{"compound": "MgTi", "space_group": "P6̄m2", "method": "DFT-r2SCAN", "density of states N(E) averaged over approximately EF ± 0.2 eV [states/eV per atom]": 0.690, "direction-averaged Drude plasma frequency [eV]": 3.325, "in-plane Drude plasma frequency [eV]": 4.038, "intraband plasma frequency ωp (E ∥ c) [eV]": 0.746, "(ρλ)_avg over directions [10⁻¹⁶ Ω m²]": 20.62, "ab-plane ρ × λ [10⁻¹⁶ Ω m²]": 14.00}
{"compound": "InSi5", "space_group": "P4/mmm", "method": "BEEF-vdW", "density of states N(E) averaged over approximately EF ± 0.2 eV [states/eV per atom]": 0.444}
{"compound": "TiTa₂Si₂", "space_group": "P4/mbm", "method": "DFT-HSE06", "density of states N(E) averaged over approximately EF ± 0.2 eV [states/eV per atom]": 0.194}
{"compound": "Al8Si", "space_group": "I4/mmm", "method": "PBEsol+D3(BJ)", "density of states N(E) averaged over approximately EF ± 0.2 eV [states/eV per atom]": 0.406}
{"compound": "Lu₃GeS₂", "space_group": "P3̄m1", "system": "same cell size and shape as Sc₃GeS₂", "method": "DFT-HSE06", "density of states N(E) averaged over approximately EF ± 0.2 eV [states/eV per atom]": 0.261}
{"compound": "2H-TaTe2", "space_group": "P63/mmc", "method": "r²SCAN+rVV10", "density of states N(E) averaged over approximately EF ± 0.2 eV [states/eV per atom]": 0.849}
{"compound": "TiRhAg₂", "space_group": "I4/mmm", "method": "SCAN+rVV10", "density of states N(E) averaged over approximately EF ± 0.2 eV [states/eV per atom]": 0.403, "average Fermi velocity [10⁵ m/s]": 4.112}
{"compound": "NiAsTe", "space_group": "P3m1", "method": "r²SCAN+rVV10", "density of states N(E) averaged over approximately EF ± 0.2 eV [states/eV per atom]": 0.370, "average Fermi velocity [10⁵ m/s]": 7.914}
{"compound": "Ti2Au3", "space_group": "P4/nmm", "method": "vdW-DF2", "density of states N(E) averaged over approximately EF ± 0.2 eV [states/eV per atom]": 0.645, "spin polarization near EF [%]": 18.46, "largest on-site spin moment [μ_B]": 0.652}
{"compound": "α-elemental tin", "space_group": "Fd3̄m", "method": "v2-sregTM", "density of states N(E) averaged over approximately EF ± 0.2 eV [states/eV per atom]": 0.040}
{"compound": "CaYPt₂", "space_group": "P4/mmm", "system": "ε_[001] = +0.75%, uniaxial", "method": "DFT-r2SCAN", "density of states N(E) averaged over approximately EF ± 0.2 eV [states/eV per atom]": 0.418, "E_strained − E_unstrained [meV per atom]": 0.386, "tension-positive uniaxial stress [GPa]": 0.677}
{"compound": "Al₅P₄Sb", "space_group": "R3m", "system": "(0001) plane strained biaxially by +1%", "method": "DFT-PBEsol", "density of states N(E) averaged over approximately EF ± 0.2 eV [states/eV per atom]": 0.044, "E_strained − E_unstrained [meV per atom]": 1.998, "mean in-plane normal stress in the tension-positive convention [GPa]": 1.511}
{"compound": "MgPd₂Cd₃", "space_group": "P6/mmm", "method": "DFT-HSE06", "density of states N(E) averaged over approximately EF ± 0.2 eV [states/eV per atom]": 0.380, "Hill shear modulus [GPa]": 24.07, "isotropic Young's modulus in the Voigt–Reuss–Hill (VRH) scheme [GPa]": 65.41, "c11 [GPa]": 89.61, "c12 [GPa]": 61.32, "c13 [GPa]": 63.28}
{"compound": "Ba₂CuO₂F₂", "space_group": "I4/mmm", "method": "TM", "density of states N(E) averaged over approximately EF ± 0.2 eV [states/eV per atom]": 0.107}
{"compound": "WAgPtNi", "space_group": "I4̄m2", "method": "DFT (LDA)", "density of states N(E) averaged over approximately EF ± 0.2 eV [states/eV per atom]": 0.836, "average Fermi velocity [10⁵ m/s]": 2.660}
{"compound": "AlBAsSb", "space_group": "R3m", "method": "DFT (LDA)", "density of states N(E) averaged over approximately EF ± 0.2 eV [states/eV per atom]": 0.183, "average Fermi velocity [10⁵ m/s]": 3.922}